formula  space group  system  functional  result
LiNiAl2  Fm-3m, cubic  (110) facet, 4.2 Å film  DFT (PBE)  E_surf 1.08 J/m²
AlCl3  C2/m, monoclinic  two-dimensional crystal, 1 layer  PBE0@PBE  theoretical direct band gap 7.803 eV
InSbSTe2  R3m  sheet, 1 layer  HSE06@PBE  theoretical direct band gap 1.411 eV
MgHf2O5  Cmcm, orthorhombic  (001) facet, 5.2 Å film  DFT (PBE)  electron affinity χ 2.13 eV